Calculated properties

crystal; space group; system; functional; remark; result
HfN; Fm-3m; Ta migration by the interstitial mechanism; PBEsol on r²SCAN geometries; not checked against measurements; "barrier to long-range 3D migration 1.50 eV; E_sol of Ta at the highest saddle point (μ_Ta = E_bulk) 13.32 eV"
alpha-quartz SiO2; P3221; C on Si's site next to interstitial Cu, charge +2, spin 1/2, about C1 symmetry, nucleus: O with 2 Si at 1.67 to 1.68 Å and 1 Cu at 1.94 Å, 1.94 Å from the atom with the most spin; r²SCAN on HSE06 geometries; -; "¹⁷O CQ 4.99 MHz; site spin magnetisation (Voronoi-cell integration) 0.025 electrons"
O-site F in amorphous In-Zn mixed oxide ([In]:[Zn] = 2:1); -; at an O site originally bonded to In at 2.13 Å, In at 2.17 Å, In at 2.18 Å, In at 2.24 Å, Fermi level at the conduction band minimum, against ½F2 and ½O2; HSE06 (relaxed in HSE06); "a learned potential made the glass; not checked against measurements; one site in one model; includes a lasting rearrangement of the glass; the glass itself moved as HSE06 relaxed it"; E_f (q = -1) 1.45 eV
amorphous InGaZnO4 (cooled at 3 K/ps); -; O atom (neighbours In at 2.06 Å (which has 6 O), In at 2.07 Å (5 O), In at 2.09 Å (5 O)), defect-free, quenched sample 2, 1 eV broadening, energy scale calibrated to ZnO's measured peak; LAK with a full core hole on r²SCAN geometries; "such values missed their lab check; a learned potential made the glass"; "oxygen K-edge XAS onset (0.25 Mb cross-section threshold) 531.44 eV; O K-edge XAS centroid (528–548 eV) 538.38 eV; E_peak (O K-edge XAS, peak 1 of 5) 532.8 eV; hν at the 2nd of 5 O K-edge absorption maxima 534.7 eV; O K-edge XANES peak position (peak 3 of 5) 538.3 eV; position of the 4th of 5 absorption peaks at the O K edge 542.2 eV"
interstitial Ag in amorphous Ta36Si14N50; -; relaxed from the largest voids, mean over sites; r2SCAN; "this method missed its lab check; a learned potential made the glass; other atoms move most in some hops; some hops don't start from their lowest state; the glass settled further at some sites; single hops understate the barrier to diffusion"; "lowest single-hop migration barrier 1.65 eV; E_sol at the saddle point of the easiest hop, referenced to bulk Ag 3.23 eV"
monoclinic hafnium oxide; P21/c; Ir_Hf defect, net spin 0 μB at charge +1 and 1 μB at charge 0; HSE06; "the spin is unsure; a lower electronic state was found; the host also self-traps holes; such barriers missed their lab check, and real ones can be far lower"; "classical barrier to hole trapping by the defect in charge state 0, from configuration-coordinate curves 0.04 eV; Marcus activation energy for hole capture by the defect in charge state 0 0.01 eV"
ZnTe; F-43m; interstitial Ta, with the pure elements as reservoirs; HSE06; "a lower state may be missing; a hybrid suits this metal reservoir poorly; not checked against measurements"; "formation energy with the Fermi level at midgap 4.04 eV; stable charge state q at midgap EF 2 e; defect formation energy ΔHD,q (q = +2, EF = EV) 1.71 eV; defect formation energy ΔHD,q (q = +1, EF = EV) 3.07 eV; defect formation energy ΔHD,q (q = 0, EF = EV) 4.96 eV"
isolated Ti⁰–Pd⁰ atom pair; -; lowest electronic state found, head-on collision, by centre-of-mass energy; scalar-relativistic PBE0; not checked against measurements; "classical turning point at 1 eV 1.697 Å; classical turning point at 3 eV 1.611 Å; classical turning point at 10 eV 1.453 Å; classical turning point at 30 eV 1.263 Å; classical turning point at 100 eV 1.023 Å; classical turning point at 300 eV 0.806 Å"
Cu (copper); Fm-3m; open step along [11-2] on the (111) surface, unreconstructed, one layer high, from the vicinal (465) surface with terraces 12.6 Å wide; PBEsol; the same calculation in r2SCAN+rVV10 missed its lab check; "E_step per period along the step 609 meV; step energy per unit length 139.4 meV/Å"
amorphous Si2N2O; -; reaction Si-O + NH3 → Si-NH2 + H-O of one molecule with one Si-O bond, at one 1.61 Å bond picked as typical, with the attacked Si bonded to 3 O and 1 N, and the leaving O to 2 Si at an angle of 122° to the bond; rev-vdW-DF2 on r²SCAN+rVV10 geometries; "barely checked against measurements; a learned potential made the glass; other bonds change too; probably about 0.2 eV too low, to judge by coupled cluster on molecules; includes the molecule's move from another atom, where it may react more easily; the attacked bond doesn't fully break"; barrier height from the molecule's lowest-energy configuration adjacent to the bond 2.62 eV
otherwise hydrogen-covered silicon (110) face; -; band of the Si-H stretch of SiH2 bonded to two Si (2 modes per cell) at the reacting site after the step Si2H6(g) → Si2H5* + H* (at two bonded surface atoms (bare Si and bare Si)), 1.3 nm² cell; rev-vdW-DF2; the product may have lower forms; intensity-weighted centroid of the harmonic frequencies 2097 cm-1
substitutional Sn on an In site with added H near the amorphous HfO2/amorphous In3GaZn2O8 interface; -; 1.5 Å into the amorphous In3GaZn2O8 from interface 1; HSE06; "one site in one model; not checked against measurements"; "energy required to remove the H atom to a free neutral atom at fixed defect charge +1 2.40 eV; binding energy Eb referenced to an isolated H atom, positive for a bound state, for the Fermi level at the valence band maximum of amorphous In3GaZn2O8 5.14 eV; E_bind of H (isolated-atom reference, positive = stable against loss of the atom), EF at mid-gap of amorphous In3GaZn2O8 4.01 eV; binding energy with respect to atomic H (positive = exothermic binding) at EF = EC of amorphous In3GaZn2O8 2.87 eV"
bare W(100) surface; -; one impact of a neutral 25 eV He atom, incident along the normal, on a line that passes 0.81 Å from W at the top and 1.67 Å from W 1.5 Å below the top, slab at 0 K; r²SCAN molecular dynamics; one trajectory, not a mean; "He projectile depth at deepest penetration (from the topmost host atom, positive downward) 0.79 Å; projectile–W distance of closest approach 1.06 Å; energy of the most energetic W recoil in the target 2.63 eV"
β-Si3N4(0001) slab terminated by 6.0 OH and 6.0 NH per square nanometer of surface; -; "N atom (in C8H25HfN4; bonded to 2 C and Hf; one of 3 alike) of reacted Hf(NMe2)4 (turned into C8H25HfN4 (with H from the slab, on O)), coverage 0.67 per nm²"; r²SCAN+rVV10; "the surface is metastable, as it has a lower form; other products may be lower"; "internuclear distance of the nitrogen-carbon bond 1.45 Å; internuclear distance of the nitrogen-hafnium bond 2.04 Å; Δz above the uppermost heavy atom of the adsorbate-free surface 2.1 Å"
GaN(10-10) clean surface; -; reaction Mg (adatom) + Ga (top layer) → Mg (top layer) + Ga (adatom) (an adatom's exchange into the top layer), 1.32 nm² cell; r²SCAN+rVV10; -; "ΔE_ZPE of activation -0.02 eV; change in zero-point energy on reaction 0.01 eV"
α-gallium nitride; -; nearest-neighbor Ge_Ga–Li_Ga pair, charge -1, Cs symmetry, local vibrational mode: the 2nd highest of 8, mostly of atoms other than the defect's Li; RPBE at r²SCAN's lattice; may lie within the host's longitudinal optical band; harmonic wavenumber 737 cm-1
anatase-type TiO2 doped with 1 Ti-site La and 1 O-site F per 8 formula units; -; lowest arrangement found, stress-free, space group Cm, the ideal anatase cell's axes a ≤ b, single domain at 0 K and fixed strain; r²SCAN+rVV10 with its own Born charges and ε∞; "this method missed its lab check; a very soft mode makes the permittivity uncertain along one axis; functionals give different space groups; the cell is polar, so this may be a frozen ferroelectric's response"; "static dielectric tensor component εaa 32.8; b-axis static dielectric constant 168; static permittivity εc 26.0"
polar orthorhombic (Pca21) ZrO2 with Sc on 6.25% of the cation sites and compensating vacancies on 1.56% of the O sites; -; clamped to the polar phase's (111) plane at +2% biaxial strain, in its own lowest orientation, one quasi-random Zr30Sc2O63 cell; r²SCAN+rVV10; not checked against measurements; calculated energy band gap (counting any defect levels) 3.86 eV
orthorhombic (Pca2_1) Hf0.5Zr0.5O2(001) ferroelectric capacitor with B-terminated ZrB2(0001) electrodes at zero bias; -; 8 cation planes thick, ordered alloy, AlB2-type ZrB2 strained to fit the film, abrupt single-domain model, polarization counted from cubic fluorite; r²SCAN+rVV10; not checked against measurements; out-of-plane electric field E_film (negative if opposed to the polarization P) 2.2 MV/cm
corundum (alumina); -; C_i defect, charge 0, atom: O with 1 C at 1.31 Å and 2 Al at 1.78 to 2.20 Å, 1.3 Å from the defect; HSE06 ΔSCF on r²SCAN geometries; such values missed their lab check; O 1s core-level shift relative to the perfect crystal 0.73 eV
gas-phase dissociative electron attachment e⁻ + MoOCl(OMe) → MoOCl⁻ + OCH3; -; -; ωB97M-V//ωB97X-D3(BJ); "not checked against measurements; a ground state's spin is unsure"; thermodynamic threshold energy at 0 K 2.53 eV
gas-phase reaction e + RuH2(PF3)4 → RuH(PF3)4 + H⁺ + 2e; -; -; r²SCAN-D4//ωB97X-D3(BJ); not checked against measurements; thermodynamic threshold energy at 0 K 16.72 eV
an α-In2Se3-type monolayer of Ga2S3; -; at -4% biaxial strain, in a form with sixfold metals and the middle anion moved along a lattice vector, on the polar form's lattice; r2SCAN; not checked against measurements; ΔE relative to the polar phase 138.89 meV per 5-atom cell
non-crystalline In–Ga–Zn oxide with [In]:[Ga]:[Zn] = 4:1:1; -; "Zn atom (bonded to 5 O; 3.69 Å from the defect) at interstitial H (charge -1; as H on metal; nearest metals Zn at 1.8 Å, In at 1.8 Å, In at 2.8 Å, Ga at 2.9 Å and In at 3.0 Å)"; r2SCAN; "such values missed their lab check; a learned potential made the glass; usually not the lowest form at this charge"; "QCC C_Q for Zn-67 32.8 MHz; asymmetry parameter η of the electric field gradient tensor 0.32"
beryllium-doped tetragonal Hf0.5Zr0.5O2 (space group P42/nmc) with Be on 3.12% of its cation sites and compensating vacancies on 1.56% of its O sites; -; stress-free, one quasi-random Zr16Hf15BeO63 cell; r2SCAN; "the same calculation in r2SCAN+rVV10 missed its lab check; the tetragonal cell is distorted, and is tetragonal only on average; the cell is held, and may deform if free"; "average clamped static dielectric constant 42.8; smallest principal component of the clamped static dielectric tensor 19.7; median principal value of the static relative permittivity tensor, constant strain 45.9; largest principal static relative permittivity ε^S 62.7"
gaseous Ga(CF3)2⁺; -; singlet, cation of: bis(trifluoromethyl)gallium; ωB97X-D3(BJ); -; "distance from central Ga to ligand C 2.046 Å; angle C-Ga-C 180 degrees"
surface reaction Ta(NH2)Cl4(ads) → Ta(HCl)(NH)Cl3(ads) on N-terminated ε-TaN(10-11); -; -; rev-vdW-DF2; "this method puts whole depositions too far uphill; a bond is so stretched that an adsorbate may be little more than its pieces"; ΔEr (each adsorbed species calculated separately) 1.36 eV
second intermediate in the aqueous cleavage of the Si-O bond of Si(OH)3-OGa(OH)2(H2O) (a cluster model of a silicate of Ga) by HF; -; "3 further explicit waters, etchant at 1 mol/L, associative path; at this point: adduct"; ωB97M-V/SMD//B3LYP-D4; -; "Wiberg bond order (WBO) of the silicon–oxygen bond to the leaving group 0.45; IAO-derived charge of the silicon center 1.93 e; IAO charge on the leaving O -0.84 e; Si-F Wiberg bond order (new bond) 0.50"
zinc-blende gallium phosphide; F-43m; V_Ga defect, charge -1, spin 1, about C3v symmetry, nucleus: P with 4 Ga at 2.36 to 2.39 Å, 3.91 Å from the atom with the most spin, mean of 6 alike; HSE06; the isotropic part lacks core polarization; "³¹P isotropic hyperfine interaction a_iso 15.5 MHz; axial hyperfine parameter b of phosphorus-31 (with A∥ = a + 2b) 8.00 MHz"
isolated S⁰–V⁰ atom pair; -; lowest electronic state found, positive if the V end is positive; scalar-relativistic r²SCAN; -; "dipole moment function μ(R) at R = 0.5 Å 3.96 D; dipole moment function μ(R) at R = 0.6 Å 2.17 D; dipole moment function μ(R) at R = 0.7 Å 1.30 D; dipole moment function μ(R) at R = 0.8 Å 1.60 D; dipole moment function μ(R) at R = 0.9 Å 2.31 D; dipole moment function μ(R) at R = 1 Å 2.10 D"
wurtzite Al0.75Sc0.25N with Ga on 16.7% of the cation sites; -; (0001) film at -2% biaxial strain, one quasi-random Al28Sc12Ga8N48 cell, single domain; r²SCAN+rVV10; -; "frozen-ion piezoelectric constant e33 -0.72 C/m2; internal-strain part of the piezoelectric stress constant e33 2.18 C/m2; unrelaxed-ion elastic constant C33 423 GPa"
cubic boron phosphide; -; Cu_i defect, with the pure elements as reservoirs; r²SCAN with HSE06 band edges; "a lower state may be missing; not checked against measurements"; "formation energy with the Fermi level at midgap 4.00 eV; stable charge state q at midgap EF 1 e"